Calculated properties

crystal; space group; system; functional; remark; result
osmium; No. 194; unsupported (0001) film with a thickness of 0.65 nm, made, 3 atomic layers, with 7.7 N atoms/nm² adsorbed in an ordered layer on the top face, 300 K, current along [1-100]; PBEsol + non-self-consistent spin-orbit coupling on rescaled r²SCAN geometries; not checked against measurements; "ballistic-limit G/W 10.3 G₀/nm; ballistic conductance per unit area 1.23 ×10¹⁵ S/m²; ratio of ballistic conductance per cross-sectional area to that of the bulk 1.13; σ/σ_bulk (same constant τ) 0.663; ballistic conductance relative to the clean film along the same crystal direction 0.846"
a single Cr adatom at a B step (with a triangular microfacet) of Rh(111); -; -; transition-state theory on RPBE with PBEsol's prefactor; "the same calculation in r2SCAN+rVV10 missed its lab check on barriers; the search for paths was incomplete; a saddle lies slightly off the traced path; the prefactor is assumed, and may be tenfold off"; "push-out rate per path for descending the step at 25 °C 2.2e+07 s⁻¹; push-out rate per path for descending the step at 100 °C 2.3e+08 s⁻¹; push-out rate per path for descending the step at 250 °C 3.3e+09 s⁻¹; push-out rate per path for descending the step at 400 °C 1.5e+10 s⁻¹"
•Ge≡Ge3 defect near the GeO₂/Ge(001) interface; -; 0.9 Å into the Ge from interface 1, total charge 0, reaction: Ge-Cl + H2O → Ge-OH + HCl; r²SCAN + transition-state theory with a kT/h prefactor; "one path at one site in one model; the products have a lower arrangement; not checked against measurements"; "log10(k_rev/s⁻¹) with zero-point energy correction at 125 °C 10.6; log10(k_rev/s⁻¹) with zero-point energy correction at 400 °C 11.8"
cubic yttrium oxide; -; germanium-on-yttrium substitution, on the Y site with 6 O neighbours at a mean 2.28 Å, net spin 1 μB at charge 0 and 0 μB at charge -1; DFT-r2SCAN; "one charge is never the lowest (negative U); the host also self-traps holes; such energies were too low in their lab check"; "vertical luminescence energy for valence-band hole capture, initial defect charge -1 1.11 eV; vertical photoionisation energy for hole release from charge state 0 3.85 eV"
dimerized silicon (100)-(2×1) with one Si–H bond per dimer atom; -; reaction Si-H* + TaCl5 → Si-Cl* + TaHCl4 (ligand's swap with surface hydrogen), 1.18 nm² cell; r²SCAN+rVV10; not checked against measurements; "activation energy from the adsorbed state 1.06 eV; transition state energy ETS referenced to the non-interacting reactants 0.29 eV; reverse barrier from the adsorbed products 0.36 eV; overall barrier Eb (biggest climb from any state to a downstream state, up to and including desorption) 1.14 eV"
a-Si₃N₄ slab carrying 4.3 F and 4.3 NH per nm² of surface; -; etch step (*N)2(*NH)SiF + HF(g) + HF(g) → (*N)2SiF2···*NH2 + HF(g) (HF adding across the Si-N back bond (to *NH), with a second HF as the proton's relay), at the Si that starts bonded to F at 1.59, N at 1.69, N at 1.80 and N at 1.84 Å, 1.16 nm² cell; rev-vdW-DF2//r²SCAN+rVV10; "not checked against measurements; its edge-sharing tetrahedra may be unusually reactive; one patch of a glass that a learned potential made; one site of one small amorphous model; other bonds change too; the surface is metastable, as it has a lower form"; overall reaction energy (isolated reactants to isolated products) -2.67 eV
oxidative reaction of H₂O₂ with the Si–H bond of the silicon model cluster SiH(SiH₃)₂–H in aqueous medium; -; 2 further explicit waters, etchant at 1 mol/L, multistep oxidation; B3LYP-D4/C-PCM; this method missed its lab check; Gibbs free energy rise ΔG (25 °C, between the two barrier-defining points of ωB97M-V) 134.7 kJ mol⁻¹
bare (110) surface of RuO₂; -; ordered monolayer of the alcohol C12H26O (R-OH → RO* + H*, R = dodecyl, H* on a surface anion), 2.55 molecules per nm², 1 per cell; rev-vdW-DF2; "this kind of calculation missed its lab check; r2SCAN+rVV10's magnetism here may be an artefact; such tilts were far too large; without spin, though the layer may be magnetic"; chain tilt with respect to the substrate normal 64 °